{"formula": "wurtzite GaN", "case": "lithium on the gallium site adjacent to the beryllium interstitial (Li(Ga)–Beᵢ), charge +1, spin 1/2, about Cs symmetry, nucleus: Ga with 4 N at 1.94 to 1.95 Å, 3.49 Å from the atom with the most spin", "xc": "DD-PBE0 on HSE06 geometries", "remark": "the isotropic part lacks core polarization", "isotropic ⁶⁹Ga hyperfine coupling a [MHz]": -12.8, "axial ⁶⁹Ga hyperfine coupling b (A∥ = a + 2b) [MHz]": 0.50}
{"formula": "dissociation of adsorbed SiH₃CH₃ into adsorbed CH₃ and SiH₃ on Si-terminated TaSi₂(101̄2) with 9.2 preadsorbed Cl atoms per nm²", "case": "lateral cell area: 1.53 nm²", "xc": "optB88-vdW//rev-vdW-DF2", "remark": "not checked against measurements; the surface itself rearranges; the layer rearranges into a higher form than its reference, and a lower one may exist; the layer has a lower arrangement that the search missed; may include a further rebuilding of the surface; the layer is metastable", "reaction energy (each species adsorbed separately) [eV]": 1.50}
{"formula": "Ge-substituted AlAs (F-43m, 3.12% Ge occupancy on the As site, 6.8×10²⁰ cm⁻³)", "case": "non-SOC calculation, ordered array of neutral impurities, host at its undoped r2SCAN lattice constants", "xc": "r²SCAN", "remark": "the same calculation in HSE06 missed its lab check", "calculated change in the band gap (undoped host with as many holes in jellium) [eV]": 0.025, "optical effective mass (undoped host with as many holes in jellium) [m_e]": 0.554, "unscreened plasma energy (undoped host with as many holes in jellium) [eV]": 1.30}
{"formula": "baddeleyite (ZrO₂)", "case": "niobium on the zirconium site adjacent to scandium on the zirconium site (Nb(Zr)–Sc(Zr)), charge +1, spin 1/2, about C1 symmetry, nucleus: O with 3 Zr at 2.06 to 2.23 Å, 2.61 Å from the atom with the most spin", "xc": "HSE06", "remark": "a lower, rearranged state exists", "net p spin on the atom (in its PAW sphere) [electrons]": 0.073}
{"formula": "α-cristobalite SiO2(101) with 4.9 single silanols per nm²", "case": "band of the bend of OH bonded to Si (mixed with the Si-O stretch of OH bonded to Si; motion of the slab's own bonds; the 2nd highest in wavenumber of 3 such; one mode per cell) at the reacting site after the step Ge-O-H* + HfCl4 → Ge-O-HfCl3* + HCl (earlier: GeCl4 binds at O-H and loses Cl as HCl, then H2O replaces the grafted group's Cl with OH, releasing HCl (three times)), 1.6 nm² cell", "xc": "GGA-PBEsol", "remark": "not checked against measurements; the product may have lower forms; rough, from few k-points", "infrared intensity (per cell, summed over both in-plane directions) [km/mol]": 31}
{"formula": "Al3 Ga1 P4", "sg": "P4̄3m, cubic", "case": "tungsten on the aluminum site (W(Al)), ordered alloy", "xc": "G0W0 from r²SCAN + r²SCAN relaxation energies", "remark": "spin-orbit coupling matters here, and is left out; less sure for a partly filled d or f shell; not converged with the cell's size; not checked against measurements", "transition level above valence band (0/-1) [eV]": 2.36}
{"formula": "NbAl3", "sg": "I4/mmm", "case": "D022 structure, in biaxial tension in (100), equal strains in the plane, free along its normal", "xc": "RPBE", "remark": "not checked against measurements; in r2SCAN an instability sets in before the peak", "ideal biaxial strength (first peak of the true stress) [GPa]": 15.1, "engineering biaxial strain at the peak stress [%]": 11}
{"formula": "hydroxylated α-Al₂O₃(11̄02) slab bearing 4.1 terminal and 4.1 bridged OH per square nanometer of surface", "case": "band of the bend of OH bonded to Al (the lower in wavenumber of 2 such; one mode per cell) at the reacting site after the step O-H* + HfCl4 → O-HfCl3* + HCl, A_cell = 1.2 nm²", "xc": "GGA-PBEsol", "remark": "not checked against measurements; the product may have lower forms; rough, from few k-points", "infrared intensity (per cell, summed over both in-plane directions) [km/mol]": 150}
{"formula": "a-Si₃N₄ surface model with 4.3 NH₂ sites and 4.3 NH sites per nm²", "case": "etch step (*N)2Si(OH)2 + H2O(g) + H2O(g) → (*N)Si(OH)3 + *NH + H2O(g) (H2O breaking the Si-N back bond, with a second H2O as the proton's relay; once the site has reacted with 1 H2O), attack on the 1.74 Å bond of the Si with pre-reaction bonds to O (1.65, 1.66 Å) and N (1.74, 1.74 Å), in a cell of 1.16 nm²", "xc": "r²SCAN+rVV10", "remark": "this method missed its lab check on barriers; its edge-sharing tetrahedra may be unusually reactive; one patch of a glass that a learned potential made; one site of one small amorphous model; the surface is metastable, as it has a lower form", "activation barrier (from the adsorbed state) [eV]": 1.38, "transition-state energy (relative to the separated reactants) [eV]": 0.17, "reverse barrier (from the adsorbed products) [eV]": 0.93}
{"formula": "the reaction Ru(C6H6)(chd)* → Ru(cyclo[CCHCHCHCHCH])(chd)* + H* on Al-terminated RuAl(100) precovered with 1.9 CH3CH(CH2)CH3 per nm²", "case": "1.61 nm² cell, chd: 1,3-cyclohexadiene", "xc": "RPBE//rev-vdW-DF2", "remark": "the barrier may be too low, as DFT didn't follow the whole path; the reactant is unbound in this method, so this means little", "activation barrier from the adsorbed reactant [eV]": 0.85}
{"formula": "Sn on Ga's site near the interface of amorphous HfO2 on amorphous InGa3Zn2O8", "case": "0.4 Å into the amorphous InGa3Zn2O8 from interface 2, at a site bonded to 4 O", "xc": "HISS", "remark": "one site in one model; a metastable level in HSE06; the glass itself may hold the carrier; not converged with the cell's size; the same calculation in HSE06 missed its lab check", "transition level above valence band of amorphous InGa3Zn2O8 (0/-1) [eV]": 3.52}
{"formula": "additional beryllium atom in the amorphous Mo₂C matrix", "case": "initially placed in the largest voids and relaxed, averaged over sites", "xc": "r²SCAN", "remark": "a learned potential made the glass", "magnetic moment of Be (at rest) [μB]": 0, "distance from Be to its nearest atom (at rest) [Å]": 1.81}
{"formula": "freestanding rutile-type SnO₂ (P42/mnm) nanosheet with (110) faces and a thickness of 6 cation layers", "case": "(2×1) slab cell, clean, 1 Zn-for-Sn substitution and 1 V_O per 43 Å² surface unit cell, dopants in the surface cation plane", "xc": "LDA on r²SCAN+rVV10 geometries", "remark": "not checked against measurements", "solution energy (taking up wurtzite ZnO and giving off rutile SnO2) [eV per Zn]": 0.575, "change on doping in the vacuum-level step (face near the dopants minus far face) [eV]": -0.59}
{"formula": "aqueous-phase F⁻-induced B–O cleavage of the borosilicate glass model B(OH)₂–OSi(OH)₃", "case": "6 additional explicit water molecules, 1 M etchant, associative mechanism", "xc": "ωB97M-V/C-PCM//B3LYP-D4", "remark": "this method missed its lab check", "Gibbs energy barrier at 25 °C (largest rise from the reactants or any minimum reached first) [kJ/mol]": 57.3, "log10 of the Eyring rate per bond in s⁻¹ (25 °C, 1 mol/L of etchant)": 2.8}
{"formula": "substitutional Cl on the O site in amorphous Ga-Zn-O (Ga:Zn = 1:2)", "case": "O site, originally CN = 3 with r(O–Ga) = 1.86, 1.88 Å and r(O–Zn) = 1.96 Å, E_C − E_F = 0, w.r.t. ½Cl₂ and ½O₂", "xc": "HSE06 (relaxed in HSE06)", "remark": "a learned potential made the glass; not checked against measurements; one site in one model; includes a lasting rearrangement of the glass", "formation energy (charge +1) [eV]": 2.41, "formation energy (charge -1) [eV]": 3.13}
{"formula": "the reaction HI* → H* + I* on Mo(110) precovered with 2.7 CH2CHCH2 per nm²", "case": "1.12 nm² cell", "xc": "optB88-vdW//rev-vdW-DF2", "remark": "the same calculation in rev-vdW-DF2 missed its lab check on clean surfaces' barriers", "activation barrier from the adsorbed reactant [eV]": 0.30, "reverse activation barrier from the separately adsorbed products [eV]": 2.77}